Computed values

| Crystal | Symmetry | Theory | Remark | Mixing enthalpy with respect to Amm2 AuAg₄Sn and Amm2 AuPd₄Sn [meV/atom] |
|---|---|---|---|---|
| Au₂Ag₃Pd₅Sn₂ | Cm, no. 8 | DFT-r2SCAN | doubtful: it includes the strain energy of another functional's geometry | -15.75 |